Simulation summary

We ran revPBE on PbSrRu2O6 [Imm2, no. 44] (fixed BaSrRu2O6 cell) and found that its DOS within ~0.2 eV of E_F is 0.471 states/eV per atom, its spin polarization near the Fermi level is -44.75 % and its max. atomic spin moment m_s is 1.243 μ_B.

When Cu3Au-type MnPt3 is calculated with PW91, the magnetic moment per atom is 1.06 μB/atom. Measurements on MnPt3 (Pm-3m) find a saturation moment per atom of 1.03 μB (Cu3Au type, 77 K).

When NbS2 [P4_2/mnm, no. 136] is calculated with HSEsol, the theoretical energy gap is 0.00 eV. When NbS2 (phase not stated) is measured, the band gap is 0 eV (a metal, no gap).

We ran revPBE on CoNiPCl [P3m1, no. 156] and found that its enthalpy of formation is -0.05 eV/atom.